Calculated properties

r2SCAN meta-GGA gives AuNaSe2Sr [P2/c, monoclinic] a lowest ω_opt(Γ) (< 0 if imaginary) of 43.13 1/cm, a ⟨ε_∞⟩ of 5.130 and a direction-averaged n(0) of 2.265.

DFT (PBEsol) gives Al4MgSr [P6/mmm, hexagonal] (under uniaxial strain of -1% in the [11-20] direction) (remark: doubtful: the k-mesh, or the interpolation on it, may be too coarse) a lowest ω_opt(Γ) (< 0 if imaginary) of 101.1 1/cm.

DFT (PBEsol) predicts that AsGa2In3N4 [R3m, rhombohedral] (under uniaxial strain of +2.25% in the [0001] direction) has a lowest ω_opt(Γ) (< 0 if imaginary) of 43.15 1/cm.

r2SCAN meta-GGA predicts that HfNa2O6Te [R-3, rhombohedral] has a lowest ω_opt(Γ) (< 0 if imaginary) of 81.21 1/cm.

DFT (PBEsol) gives spinel nickel germanate (pressure: 12 GPa) a lowest ω_opt(Γ) (< 0 if imaginary) of 168.2 1/cm.

r2SCAN meta-GGA predicts that BiCa3H3Sb2Zn3 [R3, rhombohedral] has a lowest ω_opt(Γ) (< 0 if imaginary) of 57.97 1/cm, a ⟨ε_∞⟩ of 11.13 and a direction-averaged n(0) of 3.336.

r2SCAN meta-GGA gives Cr2Ni [Fd-3m, cubic] (lattice parameters set to Cr2Ir values) a lowest ω_opt(Γ) (< 0 if imaginary) of 132.1 1/cm.

r²SCAN+D3(BJ) gives F [P21/c] (remark: doubtful: it relaxed to a cell whose proportions differ from the given one's by over 8%) a lowest ω_opt(Γ) (< 0 if imaginary) of 85.34 1/cm.